We ran RPBE//rev-vdW-DF2 on the reaction Ru(CH2CHCH2)2(cod)(g) → Ru(s) + 17/2 C(s) + 11/2 CH4(g) (cod: 1,5-cyclooctadiene) (remark: this method missed its lab check, putting depositions too far uphill) and found that its ΔE_elec of reaction is -6.24 eV, its ΔG_rxn (200 °C, each gas at 1 bar) is -9.63 eV, its ΔG_rxn (300 °C, each gas at 1 bar) is -10.26 eV and its ΔG_rxn (400 °C, each gas at 1 bar) is -10.87 eV.

When the reaction Ir(cod)Cp(g) + 13/2 N2H4(g) → Ir(s) + 13 HCN(g) + 15 H2(g) (cod: 1,5-cyclooctadiene) is calculated with RPBE//rev-vdW-DF2 (remark: this method missed its lab check, putting depositions too far uphill), the ΔE_elec of reaction is 12.34 eV, the ΔG_rxn (200 °C, each gas at 1 bar) is -5.81 eV, the ΔG_rxn (300 °C, each gas at 1 bar) is -8.73 eV and the ΔG_rxn (400 °C, each gas at 1 bar) is -11.70 eV.

When the reaction NbBr5(g) + 13/12 Si3H8(g) → NbSi2(s) + 5/4 SiBr4(g) + 13/3 H2(g) is calculated with optB88-vdW//rev-vdW-DF2 (remark: this method missed its lab check, putting depositions too far uphill), the ΔE_elec of reaction is -1.69 eV, the ΔG_rxn (200 °C, each gas at 1 bar) is -3.36 eV, the ΔG_rxn (300 °C, each gas at 1 bar) is -3.66 eV and the ΔG_rxn (400 °C, each gas at 1 bar) is -3.97 eV.

We ran r²SCAN+rVV10//rev-vdW-DF2 on the reaction MoHCp(CO)3(g) → Mo(s) + 1/2 C2H4(g) + 2 C2H2(g) + 3 CO(g) (remark: this method missed its lab check, putting depositions too far uphill) and found that its ΔE_elec of reaction is 7.43 eV, its ΔG_rxn (200 °C, each gas at 1 bar) is 3.81 eV, its ΔG_rxn (300 °C, each gas at 1 bar) is 3.11 eV and its ΔG_rxn (400 °C, each gas at 1 bar) is 2.42 eV.